Computed values

[HSE06+D3(BJ)] TaS5 (P2_1/m), isolated sheet, 2 monolayers (remark: doubtful): work function φ = 4.90 eV
[r2SCAN] layered LiRhO2 (R-3m), (11-20) slab, 7.6 Å thick film: work function φ = 4.32 eV
[r2SCAN+rVV10] Ti2TaFe (P4/mmm), (110) surface, 6.3 Å film: work function φ = 4.38 eV
[r2SCAN] ordered W0.75Mo0.25 (P4/nmm), (100) slab, 9.4 Å thick film: work function φ = 4.07 eV
[GAM] AgCu2Al (P4mm), (110) surface, 6.5 Å film (remark: doubtful: the k-mesh, or the interpolation on it, may be too coarse): work function φ = 4.48 eV
[LDA] TaOsSb (F-43m), (110) slab, 13.1 Å thick film: work function φ = 4.58 eV
[HSE06] Ta2W3Mo2, (10-11) surface slab, thickness t ≈ 11 Å (ordered-cell indices), Ti substitution at the outermost Ta sites: work function φ = 3.75 eV
[r2SCAN] Au2Al, (110) surface slab, ~8 Å thick, outermost Al replaced by Ga: work function φ = 4.66 eV
[HISS] YZnSn2, (100) surface slab, ~9 Å thick, outermost Sn replaced by In (remark: doubtful): work function φ = 4.17 eV
[r2SCAN+rVV10] Ti2NbC (C2/m), (110) surface, 10.3 Å film: work function φ = 3.39 eV
[r2SCAN] Ta2NbSiC4 (P3m1), (11-20) slab, 8.2 Å thick film: work function φ = 4.08 eV
[r2SCAN] Sr2Pd4P3 (I-4m2), (100) slab, 8.4 Å thick film: work function φ = 3.74 eV